crystal & space group & case & theory & remark & result \\
\hline
homogeneous gas reaction SiH2Cl2 + SiF2 → SiHCl2SiHF2 (bond insertion) & - & - & transition-state theory with Eckart tunneling on CCSD(T)//ωB97X-D3(BJ) & the same calculation in ωB97M-V missed its lab check on rates; may be far slower at low pressure & common logarithm of the high-pressure limiting rate coefficient in cm³ molecule⁻¹ s⁻¹ at 100 °C -30.7; common logarithm of the high-pressure limiting rate coefficient in cm³ molecule⁻¹ s⁻¹ at 200 °C -27.2; common logarithm of the high-pressure limiting rate coefficient in cm³ molecule⁻¹ s⁻¹ at 300 °C -24.9; common logarithm of the high-pressure limiting rate coefficient in cm³ molecule⁻¹ s⁻¹ at 400 °C -23.3 \\
gas-phase reaction e + MoCl → Mo⁺ + Cl + 2e & - & - & PBE0-D3(BJ)//ωB97X-D3(BJ) & not checked against measurements & thermodynamic energy threshold E_thr at 0 K 10.94 eV \\
Cd impurity at the (10-12) symmetric tilt boundary with [1-210] tilt axis in hexagonal close-packed Ti & - & 1 solute atom per 0.81 nm² & r²SCAN & only its sign was checked against measurements; the host has moments that may be an artifact & Rice-Wang ΔW_sep per solute, most favorable free-surface site on either side of the fracture (< 0 embrittling) -0.77 eV; ΔW_sep (solute at its lowest-energy fracture-surface site) -0.15 J m⁻² \\
a-SiO2 functionalized with OH at 4.1 groups/nm² & - & F atom (in a molecule with no bond to the surface; bonded to C; F-C 1.36 Å; one of 2 alike) of intact adsorbed hexafluorobutadiene, 0.69 nm⁻² coverage & r²SCAN ΔSCF on r²SCAN+rVV10 geometries & its lab check passed, but had no case like this; one small patch, and a learned potential made the glass; the surface is metastable, as it has a lower form & F 1s core ionization energy (relative to the vacuum level of the surface with no adsorbate, calibrated using one experimental peak) 693.05 eV \\
ClF3(ads) on bare α-phase Al2O3(0001) & - & coverage 0.73 per nm², reacted: split into F2Cl (on Al) and F (on Al), 1 Cl-F bond opened & r²SCAN+rVV10 & not checked against measurements; other products may be lower & E_ads for reactive adsorption from the gas phase (negative if exothermic) -4.70 eV \\
hydrogen ingress at the (111) face of iridium & - & 1.7 H/nm², most stable site at depth ≤ 2.15 Å → most stable site at 2.15–4.3 Å depth & rev-vdW-DF2 & - & overall activation energy (no ZPE) 0.34 eV; ZPE correction to the activation energy 0.01 eV; rate prefactor ν at 300 °C 9.3e+12 s⁻¹ \\
gaseous Ni(C7H14NS2)2 (C7H14NS2 has SMILES CCCN(CCC)C(=S)[S-]) & - & from the crystal with space group P-1, 2 formula units per primitive cell, an ordered model of a disordered crystal & rev-vdW-DF2 & - & total dipole moment 0.00 D; lowest vibrational frequency in the harmonic approximation 11 cm^-1; average Ni–S bond length 2.199 Å \\
gaseous SiOBr2 & - & name: dibromooxosilicon & PBE0-D3(BJ)//ωB97X-D3(BJ) & - & vertical IE 10.65 eV; adiabatic ionization energy (AIE) 10.20 eV \\
hexagonal close-packed Re & - & r2SCAN-relaxed structure & r²SCAN + Boltzmann transport with a constant mean free path & not checked against measurements; the lattice has imaginary phonons at 295 K in one or more functionals & transverse Lorentz-force magnetoresistance Δρ/ρ (mean over three axes, B × MFP = 100 T nm) 1.1 %; transverse Lorentz-force magnetoresistance Δρ/ρ (mean over three axes, B × MFP = 1000 T nm) 28 %; longitudinal Lorentz-force magnetoresistance Δρ/ρ_0 (three-axis mean, B × mean free path = 100 T nm) 0.54 %; longitudinal Lorentz-force magnetoresistance Δρ/ρ_0 (three-axis mean, B × mean free path = 1000 T nm) 12 % \\
Co-doped Σ7 (21-30)[0001] symmetric tilt grain boundary of hcp Ru & - & 1 solute atom per 0.61 nm² & GGA-PBEsol & only its sign in r2SCAN was checked against measurements; the host has moments that may be an artifact & Rice-Wang change in work of separation per solute atom, solute left in its as-cleaved position (negative if embrittling) 0.14 eV \\
amorphous In-Ga-Zn-O (In:Ga:Zn = 3:1:1) & - & O atom (bonded to 2 In and 2 Ga; to 2 In and 1 Ga without the defect; 3.69 Å from the defect) at an O vacancy holding two H (charge 0; as two H on metals; the missing O was bonded to 1 In and 3 Zn; nearest metals Zn at 1.9 Å, Zn at 2.1 Å, In at 2.1 Å, Zn at 2.8 Å and Zn at 3.3 Å) & HSE06 on r²SCAN geometries & such values missed their lab check; a learned potential made the glass & ¹⁷O quadrupolar coupling constant C_Q 2.79 MHz \\
ZrO2 in the polar orthorhombic (Pca2₁) phase with anion-site N (3.12%) and compensating vacancies on 1.56% of the O sites & - & film orientation: (111), biaxial strain: -2%, cell: Zr32O61N2, single domain, long axis: 1, polarization direction (fluorite reference): 3 & r²SCAN+rVV10 & - & clamped-ion e33 0.62 C/m²; internal-relaxation part of the piezoelectric stress coefficient e33 -2.30 C/m²; elastic stiffness coefficient C33, clamped-ion contribution 448 GPa \\
the reaction ScCp2Cl* + Al(CH3)2* → ScCp2* + Al(CH3)2Cl* on Al/Sc-terminated Al3Sc(111) & - & - & harmonic transition-state theory on optB88-vdW//rev-vdW-DF2 & the same calculation in rev-vdW-DF2 missed its lab check on barriers; the saddle is only one stage's, and another may be higher; DFT didn't follow the whole path & log10 of the forward rate constant in s⁻¹ at 200 °C, per site at unit coverages 7.0; log10 of the forward rate constant in s⁻¹ at 300 °C, per site at unit coverages 7.9; log10 of the forward rate constant in s⁻¹ at 400 °C, per site at unit coverages 8.5; log10 of the reverse reaction rate per site in s⁻¹ at unit coverages and 300 °C 9.6 \\
*PFO → *PO + *F over Rh(211) & - & - & harmonic transition-state theory on optB88-vdW//rev-vdW-DF2 & the same calculation in rev-vdW-DF2 missed its lab check on barriers & log10 of the forward rate coefficient in s⁻¹ at 200 °C 5.4; log10 of the forward rate coefficient in s⁻¹ at 300 °C 6.7; log10 of the forward rate coefficient in s⁻¹ at 400 °C 7.6; log10 of the reverse reaction rate per site in s⁻¹ at unit coverages and 300 °C 3.7 \\
one Cu atom on free-standing pristine monolayer 1T-PtSe2 & - & where it lands, in a periodic sheet of 48 atoms & r²SCAN+rVV10 & the spin state depends on the k-mesh & E_HOMO vs. vacuum level on the side with the atom -4.99 eV; E_LUMO − E_vac (atom side) -4.66 eV \\
CO adsorbate on a Ni/Si-terminated NiSi(010) slab (bulk axes b < a < c) & - & - & RPBE//rev-vdW-DF2 & the same calculation in rev-vdW-DF2 missed its lab check on binding energies & adsorption Gibbs free energy ΔG_ads(T, p) at T = 200 °C and p = 10 Pa, harmonic approximation 0.27 eV; adsorption Gibbs free energy ΔG_ads(T, p) at T = 300 °C and p = 10 Pa, harmonic approximation 0.50 eV; adsorption Gibbs free energy ΔG_ads(T, p) at T = 400 °C and p = 10 Pa, harmonic approximation 0.72 eV \\
ZnGaInO4 & P2/m & N_O-Si_Ga pair, Ga and Zn ordered in rows, charge +1, spin 1/2, on the O site with 2 Ga and 2 Zn at a mean 2.03 Å, about C1 symmetry, nucleus: Zn with 4 O at 1.94 to 1.98 Å, 2.59 Å from the atom with the most spin & DD-PBE0 on HSE06 geometries & - & zinc-67 nuclear quadrupole coupling constant (NQCC) -6.71 MHz; spin density integrated over the atom's Voronoi cell 0.010 electrons \\
bare Mo(110) & - & phenol adsorbed, 1.12 nm² cell & r²SCAN+rVV10 & - & change in the cell's dipole moment on adsorption (positive if its positive end points outward) 0.52 e Å; Δφ on adsorption -0.88 eV; zero-point energy (ZPE) contribution to the adsorption energy -0.11 eV; harmonic adsorption entropy at 250 °C and 1 bar -201 J/(mol K) \\
non-crystalline Si3N4 with 4.3 surface NH2 and 4.3 surface NH per square nanometer & - & reaction N-H* + HfCp2Cl2 → N-Hf(C5H5)2Cl* + HCl (HfCp2Cl2 = dichlorobis(cyclopentadienyl)hafnium), cell footprint 1.16 nm² & optB88-vdW//r²SCAN+rVV10 & not checked against measurements; its edge-sharing tetrahedra may be unusually reactive; one patch of a glass that a learned potential made; the adsorbed by-product has given its proton to another atom; the slab has a lower form & reaction energy from the separated reactants to the adsorbed products -0.96 eV; gaseous product desorption energy 1.33 eV \\
gaseous CaI & - & name: calcium monoiodide & binary-encounter-Bethe (BEB) theory on Hartree-Fock orbitals with an ωB97M-V threshold & not checked against measurements & total EI cross section (8 eV) 1.31 Å²; total EI cross section (10 eV) 2.48 Å²; total EI cross section (12 eV) 4.39 Å²; total EI cross section (15 eV) 6.69 Å²; total EI cross section (20 eV) 8.99 Å²; total EI cross section (30 eV) 10.8 Å² \\
initially bare Cu(110), after adsorbing 5.6 S per nm² & - & reaction 1/2 S2(g) → S(surface), 0.72 nm² cell & rev-vdW-DF2//r²SCAN+rVV10 & r2SCAN+rVV10 missed its lab check & average reaction energy from zero to this coverage -2.39 eV; mean reaction energy between 2.8 nm⁻² and this coverage -2.34 eV \\
a 2-atom Ag cluster on monolayer 1T-HfS2 & - & unreacted with the surface & r²SCAN+rVV10 & this method missed its lab check & energy of the heaped or upright form less the flat-lying form 0.24 eV \\
gas-phase reaction RhCp(C2H4)2 → Rh(C2H4)2 + Cp & - & - & CCSD(T)//PBE0-D3(BJ) & not checked against measurements & bond dissociation enthalpy (BDE) at 298 K 368.4 kJ mol⁻¹ \\
Al4Ca & I4/mmm & Ca on Al's site, site of multiplicity 4 and symmetry -4m2 & PBEsol + dilute-defect thermodynamics & not checked against measurements & E_f^eff (300 °C, stoichiometric) 2.89 eV; effective formation energy at 300 °C with 0.2 at.% excess Al 3.40 eV; effective formation energy at 300 °C with 0.2 at.% excess Ca 0.33 eV \\